perovskite-type SrZrO3 in which 1 Sr are replaced by Bi and 1 Sr by K, per 8 formula units, lowest-energy configuration found, zero stress, space group P1
functional: r2SCAN+rVV10
remark: not checked against measurements; functionals give different space groups
effective number of nearest neighbors around Bi: 5.7
greatest distance of any Bi atom from its ideal site: 0.47 Å
average K–ligand bond length: 2.856 Å
shortest K bond length: 2.626 Å
effective number of nearest neighbors around K: 9
greatest distance of any K atom from its ideal site: 0.08 Å